Calculated properties

crystal; space group; system; theory; result
LaYBi2; No. 166; bismuth-site silicon, sublattice concentration 1/14; r²SCAN+SOC; D(E) averaged from about 0.4 eV below to about 0.4 eV above E_F 0.208 states/eV per atom
Ca4LaY3Te7S; No. 8; distant dopant pair; mBEEF; D(E) averaged from about 0.4 eV below to about 0.4 eV above E_F 0.436 states/eV per atom
Mg2MnNi3; P63/mmc; -; r2SCAN; "D(E) averaged from about 0.4 eV below to about 0.4 eV above E_F 0.566 states/eV per atom; DOS spin polarization near E_F -6.65 %; G_H 61.46 GPa; VRH Young's modulus 157.0 GPa; second-order elastic constant C11 212.1 GPa; second-order elastic constant C12 73.19 GPa"
SrCa8Mg4; No. 12; -; r²SCAN+SOC; D(E) averaged from about 0.4 eV below to about 0.4 eV above E_F 0.931 states/eV per atom
Sr2Au4ZnSi3; C222; Sn substituting for Si (5-fold site), 1 in 9; PBEsol; D(E) averaged from about 0.4 eV below to about 0.4 eV above E_F 0.385 states/eV per atom
CrMo3C2N2; No. 156; -; LAK; D(E) averaged from about 0.4 eV below to about 0.4 eV above E_F 0.363 states/eV per atom
Zr7TaC4N4; No. 6; -; optB86b-vdW; D(E) averaged from about 0.4 eV below to about 0.4 eV above E_F 0.322 states/eV per atom
Sr2IrAuIn4; No. 38; neutral indium vacancy (12-fold site), periodic cell with 32 atoms; PBEsol; D(E) averaged from about 0.4 eV below to about 0.4 eV above E_F 0.505 states/eV per atom
Sc3Se; No. 62; scandium-site lanthanum (14-fold site), sublattice concentration 1/24; AM05; D(E) averaged from about 0.4 eV below to about 0.4 eV above E_F 1.123 states/eV per atom
ZrFeRhGa; No. 216; neutral zirconium on the gallium site, periodic cell with 32 atoms; mBEEF; D(E) averaged from about 0.4 eV below to about 0.4 eV above E_F 0.528 states/eV per atom
alpha-EuB3O6; -; neutral oxygen vacancy (site 2 of 3), periodic cell with 40 atoms; PBEsol; "D(E) averaged from about 0.4 eV below to about 0.4 eV above E_F 0.879 states/eV per atom; DOS spin polarization near E_F 100 %; total magnetic moment per cell 26 Bohr magnetons; maximum local spin moment 6.419 Bohr magnetons"
Co2ZrSi2; No. 139; zirconium-site vanadium, sublattice concentration 1/5; r2SCAN; "D(E) averaged from about 0.4 eV below to about 0.4 eV above E_F 0.504 states/eV per atom; DOS spin polarization near E_F 8.24 %; total magnetic moment per cell 1.946 Bohr magnetons; maximum local spin moment 2.111 Bohr magnetons"